Fe3GeH (Pm-3m, No. 221); DFT (r2SCAN); net magnetic moment μ: 1.58 μB/atom
Li3Ni2Al3O8 (R-3m); DFT (r2SCAN); net magnetic moment μ: 0.00 μB/atom
LiMn6Ge4Sb2 (P6/mmm, No. 191); DFT (r2SCAN); net magnetic moment μ: 1.40 μB/atom
AcZn2Si2 (I4/mmm, No. 139); r2SCAN+rVV10; net magnetic moment μ: 0.00 μB/atom